{"compound": "Ba₃Ag gate electrode on a-HfO₂", "method": "r2SCAN with HSE06 band edges", "remark": "a learned potential made the glass; doubtful", "p-type Schottky barrier [eV]": 4.61}
{"compound": "Im-3m Na(111) on P-3m1 ZrSe2(0001)", "method": "r2SCAN+rVV10", "remark": "this method failed a lab check: work of separation", "work of separation per unit area [J/m2]": 1.14}